Crystal & Symmetry & Theory & ⟨d⟩ from the Sc site to its 6 NNs [Å] \\
\hline
Sc2Sb2SeTe5 & Cm & PBE+D3(BJ) & 2.918 \\
Bi1 Li2 S4 Sc1 & C2/m & GGA-PBEsol & 2.601 \\
Sb1 Sc1 Se1 Te2 & P2$_{1}$/m & PBE+D3(BJ) & 2.826 \\
Cu2ScAlO4 & P2/m & GGA-PBE & 2.111 \\